DFT results

formula; space group; method; crystallographic density Dx [g/cm^3]; average nearest-neighbor distance ⟨dNN⟩ [Å]; lattice constant a [Å]; lattice parameter c [Å]; mean first-shell distance ⟨R⟩ for the Pb site [Å]
C₄GePb₅; I4̄m2; r2SCAN; 9.075; 2.360; 3.844; 28.65; 2.325